{"compound": "intermetallic HfFeAl5", "space_group": "P4/mmm, No. 123", "method": "HSE06 hybrid DFT", "remark": "doubtful: it includes the strain energy of another functional's geometry", "formation energy per atom [eV per atom]": -0.23}
{"compound": "KLaSn2O6", "space_group": "P4/mmm", "method": "MACE-MPA-0 (machine-learned potential)", "volume [A^3/atom]": 13.8}
{"compound": "CsNa2VSe4 (cesium sodium vanadium selenide)", "space_group": "I-42m, No. 121", "method": "AM05", "bulk modulus B [GPa]": 18}
{"compound": "intermetallic IrCo2AgAl4", "space_group": "R-3m, No. 166", "system": "at the lattice parameters of IrCo2NiAl4", "method": "HISS", "density of states within about 0.2 eV of the Fermi energy [states/eV per atom]": 0.463}
{"compound": "B11 TiAu", "space_group": "P4/nmm, No. 129", "system": "(110)-plane biaxial strain: +1.5%", "method": "TM", "density of states within about 0.2 eV of the Fermi energy [states/eV per atom]": 0.523, "avg. Fermi velocity v_F [10⁵ m/s]": 3.988, "elastic strain energy [meV atom⁻¹]": 6.778, "half-trace of the in-plane stress tensor (compression negative) [GPa]": 4.575}
{"compound": "HZnOF", "space_group": "Pmn2_1, No. 31", "method": "GGA-PBEsol", "formation energy per atom [eV per atom]": -1.68}
{"compound": "Cr5Ge3C", "space_group": "P6_3/mcm, No. 193", "system": "-2.4% uniaxial deformation along [0001]", "method": "PET-OMat-S (machine-learned potential)", "elastic strain energy [meV atom⁻¹]": 5.481, "axial stress under uniaxial loading (tensile positive) [GPa]": -6.196}
{"compound": "intermetallic MoCu4", "space_group": "I4/m, No. 87", "method": "vdW-DF2", "density of states within about 0.2 eV of the Fermi energy [states/eV per atom]": 1.012}